compound & case & functional & remark & ¹⁷O C_Q [MHz] & η$_Q$ \\
\hline
reduced-density amorphous InGaZnO$_4$ (ρ = 4.75 g cm⁻³) & O atom (bonded to 1 In and 2 Ga; 2.85 Å from the defect) at an O vacancy (charge 0; the missing O was bonded to 2 In and 1 Ga; nearest metals Ga at 1.6 Å, In at 1.8 Å, In at 2.4 Å, Ga at 3.4 Å and In at 3.6 Å) & DFT-r2SCAN & such values missed their lab check; a learned potential made the glass & 5.18 & 0.16 \\